| Crystal | Space group | Case | Functional | Remark | Result |
|---|---|---|---|---|---|
| Hf2GeNbO8 | Pmm2 | - | DFT-PBE | doubtful | N(E) within ~0.4 eV of EF 0.201 states/eV per atom |
| NbSeTe | P3m1, #156 | - | PBE+D3(BJ) | - | N(E) within ~0.4 eV of EF 0.753 states/eV per atom |
| PbSi2 | P3m1 | - | MS2 | - | N(E) within ~0.4 eV of EF 0.198 states/eV per atom |
| hcp Ni | - | spins alternating (11-20) planes | DFT-PBEsol | doubtful: the average over energy may be far from the value at the Fermi level itself, and can even change the other way | N(E) within ~0.4 eV of EF 2.226 states/eV per atom |
| Li2VSe2 | P-4m2, #115 | P-4m2 order with 67% unlike pairs | DFT-PBEsol | - | N(E) within ~0.4 eV of EF 0.441 states/eV per atom; spin polarisation near the Fermi level 88.22 %; maximum site-projected spin moment 2.483 Bohr magnetons |
| TiZn2 Laves phase | - | - | DFT-PBEsol | doubtful | N(E) within ~0.4 eV of EF 1.098 states/eV per atom |
| AgCu2Al | P3m1, #156 | on the lattice of AgCu2Sn | PW91 | doubtful | N(E) within ~0.4 eV of EF 0.278 states/eV per atom |
| ordered CuS0.5Se0.5 | P3m1, #156 | +2% biaxial strain in the (0001) plane, other dimensions held | DFT-PBEsol | - | N(E) within ~0.4 eV of EF 0.345 states/eV per atom; strain energy 8.630 meV atom⁻¹; mean in-plane stress σ∥ (positive = tensile) 3.905 GPa |
| HfZrN2 | P4mm | - | rSCAN | - | N(E) within ~0.4 eV of EF 0.295 states/eV per atom |
| Ta5MoN6 | P-6m2 | +1.2% biaxial strain in the (0001) plane | DFT-PBEsol | - | N(E) within ~0.4 eV of EF 0.167 states/eV per atom; strain energy 7.223 meV atom⁻¹; mean in-plane stress σ∥ (positive = tensile) 9.199 GPa |
| HfNbO4 | I4_1/amd, #141 | - | DFT-PBE | doubtful | N(E) within ~0.4 eV of EF 0.625 states/eV per atom |
| Zr3V2S2Se8 | P3m1 | - | PBE+D3(BJ) | - | N(E) within ~0.4 eV of EF 0.428 states/eV per atom; spin polarisation near the Fermi level 58.55 %; maximum site-projected spin moment 1.217 Bohr magnetons |
| NaGe5 | P-42_1m, #113 | -1% uniaxial strain along [110] | DFT (LDA) | - | N(E) within ~0.4 eV of EF 0.195 states/eV per atom; uniaxial stress (tension positive) -1.380 GPa |
| Au3Bi2PS6 | P-3m1, #164 | - | DFT-r2SCAN | - | N(E) within ~0.4 eV of EF 0.206 states/eV per atom |
| ordered Zr0.5Ti1.5VN3 | Pmm2, #25 | +0.8% biaxial strain in the (001) plane | DFT-PBE | - | N(E) within ~0.4 eV of EF 0.588 states/eV per atom |
| TaW2N3 | C2/m, #12 | at 7.5 GPa | DFT (LDA) | - | N(E) within ~0.4 eV of EF 0.520 states/eV per atom |
| TiSSe | P3m1 | on the lattice of MoSSe | r2SCAN+rVV10 | - | N(E) within ~0.4 eV of EF 0.371 states/eV per atom |
| BaScIr6Si4 | P6/mmm, #191 | - | RPBE | doubtful | N(E) within ~0.4 eV of EF 0.335 states/eV per atom |
| Au4In7Sb | Amm2, #38 | at 1 GPa | LAK | - | N(E) within ~0.4 eV of EF 0.324 states/eV per atom |
| Ti2NbCo8Cu | Pmm2, #25 | +2% biaxial strain in the (001) plane, other dimensions held | DFT-r2SCAN | - | N(E) within ~0.4 eV of EF 1.358 states/eV per atom; strain energy 14.63 meV atom⁻¹; mean in-plane stress σ∥ (positive = tensile) 9.594 GPa |
| Zr3Co2Ni2Si5 | Pmm2, #25 | - | AM05 | - | N(E) within ~0.4 eV of EF 0.391 states/eV per atom |
| TaVO4 | P2_1/c, #14 | - | DFT-PBE | - | N(E) within ~0.4 eV of EF 0.335 states/eV per atom; spin polarisation near the Fermi level 96.85 %; maximum site-projected spin moment 1.438 Bohr magnetons |
| RuRhAl2 | P2/m, #10 | P2/m order | DFT-PBEsol | - | N(E) within ~0.4 eV of EF 0.368 states/eV per atom; energy relative to the ordered Pm structure 3.637 meV atom⁻¹ |
| WReS2Se2 | Pm, #6 | - | DFT (LDA) | - | N(E) within ~0.4 eV of EF 0.185 states/eV per atom |